At the WC level, intermetallic TiFe₂Rh in F4̄3m, #216 shows a DOS near E_F (about ±0.2 eV) of 0.478 states/eV per atom, an average Fermi velocity of 2.753 10⁵ m/s, a spin polarisation near the Fermi level of -44.79 % and a largest on-site spin moment of 2.878 μB. At the SevenNet-0+D3(BJ) (machine-learned potential) level, F1 I2 La1 in P6₃/mmc, #194 shows an enthalpy of formation of -2.66 eV/atom. At the DFT (r2SCAN) level, an intermetallic CoPt₂Ni₃(112̄0) slab in P3m1, #156 (3.9 Å thick film) shows a DOS near E_F (about ±0.2 eV) of 0.938 states/eV per atom, a spin polarisation near the Fermi level of -54.54 % and a largest on-site spin moment of 2.189 μB. According to PET-OMAD-S (machine-learned potential), the (001) surface of Zr4Al in I4/m (6.4 Å film) has an E_surf of 1.65 J/m^2.